cassiterite (SnO2), Y substitutional on Sn, charge 0, spin 1/2, about Cs symmetry, nucleus: Sn with 6 O at 1.99 to 2.15 Å, 2.15 Å from the atom with the most spin
functional: DD-PBE0 on HSE06 geometries
remark: the isotropic part lacks core polarization
isotropic component of the tin-119 hyperfine tensor: 105 MHz
anisotropic ¹¹⁹Sn hyperfine coupling constant b (A∥ = a + 2b): 5.27 MHz